Calculated properties

| Compound | Symmetry | Case | Functional | Result |
|---|---|---|---|---|
| Ag2BeSiTe4 | I-4, tetragonal | - | r²SCAN+rVV10 | lattice thermal conductivity in its best direction at 300 K by the Boltzmann equation in r2SCAN 1.59 W/(m K) |
| Ca3CdO4 | Imm2, orthorhombic | - | r2SCAN | lattice thermal conductivity in its best direction at 300 K by the Boltzmann equation in r2SCAN 18.53 W/(m K) |
| BaZn(CO3)F2 | P63/m, hexagonal | - | r2SCAN | lattice thermal conductivity in its best direction at 300 K by the Boltzmann equation in r2SCAN 1.97 W/(m K) |
| CdBe3S4 | R3m, rhombohedral | - | r2SCAN | lattice thermal conductivity in its best direction at 300 K by the Boltzmann equation in r2SCAN 20.20 W/(m K); rise in the lattice thermal conductivity in r2SCAN at 300 K with one isotope of each element 3.4 % |
| Ag2Ga2TeSe3 | C2 | - | r2SCAN | lattice thermal conductivity in its best direction at 300 K by the Boltzmann equation in r2SCAN 0.88 W/(m K) |
| Ba2Zn2Sb2O | P63/mmc, hexagonal | - | r²SCAN+rVV10 | lattice thermal conductivity in its best direction at 300 K by the Boltzmann equation in r2SCAN 3.62 W/(m K) |
| Sr2InTaO6 | P21/c | - | r2SCAN | lattice thermal conductivity in its best direction at 300 K by the Boltzmann equation in r2SCAN 4.23 W/(m K) |
| BaZnS2 | Pnma | - | r²SCAN+rVV10 | lattice thermal conductivity in its best direction at 300 K by the Boltzmann equation in r2SCAN 2.07 W/(m K) |
| Ga2CS | I-42d | - | r2SCAN | lattice thermal conductivity in its best direction at 300 K by the Boltzmann equation in r2SCAN 29.19 W/(m K) |
| CuIn3P2Te2 | P-4m2 | - | r2SCAN | lattice thermal conductivity in its best direction at 300 K by the Boltzmann equation in r2SCAN 12.97 W/(m K) |
| ordered BeSn0.5Si0.5P2 | I-4, tetragonal | - | r2SCAN | lattice thermal conductivity in its best direction at 300 K by the Boltzmann equation in r2SCAN 46.24 W/(m K) |
| CaNdMgTaO6 | Pc | temperature: 300 | r2SCAN | lattice thermal conductivity in its best direction at 300 K by the Boltzmann equation in r2SCAN 4.11 W/(m K); mean lattice thermal conductivity with one isotope of each element at 300 K by the Boltzmann equation in r2SCAN 3.75 W/(m K); share of the heat-carrying phonons' scattering that is by four-phonon collisions at 300 K by the Boltzmann equation in r2SCAN 5.4 %; free path beyond which half of the heat is carried at 300 K by the Boltzmann equation in r2SCAN 53.7 nm; lattice thermal conductivity along a at 300 K by the Boltzmann equation in r2SCAN 3.95 W/(m K); lattice thermal conductivity along b at 300 K by the Boltzmann equation in r2SCAN 3.27 W/(m K) |
| ordered Mg0.4Hg0.2Zn0.4Se | I-4m2, tetragonal | - | r²SCAN+rVV10 | lattice thermal conductivity in its best direction at 300 K by the Boltzmann equation in r2SCAN 3.14 W/(m K) |
| Zn2AlO2N | Cmc21, orthorhombic | - | r2SCAN | lattice thermal conductivity in its best direction at 300 K by the Boltzmann equation in r2SCAN 26.55 W/(m K) |
| RuP4 | C2221, orthorhombic | - | r2SCAN | lattice thermal conductivity in its best direction at 300 K by the Boltzmann equation in r2SCAN 31.70 W/(m K) |
| Sc2SeS2 | Immm, orthorhombic | - | r2SCAN | lattice thermal conductivity in its best direction at 300 K by the Boltzmann equation in r2SCAN 12.58 W/(m K) |